{"compound": "tetragonal Cs4FeSbCl12", "space_group": "P4/mmm", "method": "r2SCAN+U+rVV10", "energy of formation [eV/atom]": -1.64}
{"compound": "Sr2CaAl", "space_group": "P4/mmm", "method": "r²SCAN", "states at the Fermi level [per eV per atom]": 0.78}